DFT results

With HSE06+D3(BJ), we obtain for a neutral S-on-Se antisite (site 1 of 7) in ZrSn3SSe7 in P1 (24-atom cell, from the pure elements) (remark: doubtful: it includes the strain energy of another functional's geometry) a formation energy of -0.36 eV.

With DFT (PBEsol), we obtain for the neutral As_{i} defect in triclinic AsI5Pb4 in P-1, no. 2 (30-atom cell, chemical potentials of the pure elements) (remark: doubtful) a formation energy of 1.33 eV.